r2SCAN run on lithium barium strontium antimonide Li2BaSrSb2 (space group P-3m1, No. 164) finished: ρ = 4.437 g/cm3, average nearest-neighbor distance = 3.053 Å, length of lattice vector a = 4.866 Å, lattice parameter c = 8.804 Å, mean distance between the antimony site and the 3 closest atoms = 2.811 Å
r2SCAN run on ScNi4Ga intermetallic (space group F-43m, No. 216) finished: λ = 0.460, average distance an electron travels between collisions at 300 K = 2.872 nm